Sc2Pt4AlGe [Amm2], (010) surface, 8.8 Å film by MACE-MPA-0 (machine-learned potential) => E_surf 1.6 J/m^2
Al2ScCd [No. 139] by LAK (remark: doubtful: it includes the strain energy of another functional's geometry) => formation energy per atom -0.3 eV/atom
Sc2C [No. 164] by WC => near-Fermi-level density of states (DOS, window half-width ≈ 0.2 eV) 0.923 states/eV per atom, mean Fermi speed 2.076 10⁵ m/s
Ti2CoNi2Si4 [P-3m1], neutral Co-on-Ti antisite, 36-atom cell by DFT (PBEsol) => near-Fermi-level density of states (DOS, window half-width ≈ 0.4 eV) 0.400 states/eV per atom, near-E_F spin polarization 3.43 %, net spin magnetic moment per cell 1.013 μB, maximum site-projected spin moment 1.118 μB
Zr3Se2Te4 [No. 164], Ta substituting for Zr (TaZr) (next to 6 Te), sublattice concentration 1/12 by rVV10 => substitution energy E_sub 1.8 eV
MnCu4Sn [No. 8], neutral O interstitial (O(i)), calculated in a cell of 36 atoms by DFT (PBEsol) => near-Fermi-level density of states (DOS, window half-width ≈ 0.4 eV) 0.347 states/eV per atom, near-E_F spin polarization -2.59 %, net spin magnetic moment per cell 0.227 μB, maximum site-projected spin moment 3.950 μB
Rh3Pd(110) slab [No. 123], 5.7-Å-thick slab by hybrid DFT (HSE06) => theoretical electronic band gap 0.0 eV
MoIr [P4/mmm], (110) surface, 7.7 Å film by SCAN+rVV10 => work function Φ 4.9 eV
In3Al2P5 [No. 5] by MS0 (remark: doubtful: it includes the strain energy of another functional's geometry) => formation energy per atom -0.5 eV/atom
SnSeTe(001) slab [No. 62], 8.8-Å-thick slab by DFT (PBEsol) => near-Fermi-level density of states (DOS, window half-width ≈ 0.2 eV) 0.142 states/eV per atom
AgCuF3(100) slab [No. 62], 5.5-Å-thick slab by DFT (r2SCAN) (remark: doubtful) => maximum site-projected spin moment 0.769 μB
K2HfTaO6 [No. 225], neutral N interstitial (N(i)), 40-atom cell, chemical potentials of the pure elements by DFT (PBEsol) => formation energy E_f 0.8 eV
MgLaZn [No. 157], Ga substituting for Zn (GaZn) (next to 6 La and 3 Mg), sublattice concentration 1/9 by hybrid DFT (HSE06) => near-Fermi-level density of states (DOS, window half-width ≈ 0.4 eV) 0.701 states/eV per atom
CoPd3 [P4/mmm], (110) surface, 3.8 Å film by hybrid DFT (HSE06) => theoretical electronic band gap 0.0 eV
GdPd2O4 [I41/a], neutral B interstitial, 28-atom cell, from the pure elements by SevenNet-l3i5 (machine-learned potential) => formation energy E_f -2.2 eV
CoNi2(0001) slab [No. 164], 18.0-Å-thick slab by WC => E_surf 2.5 J/m^2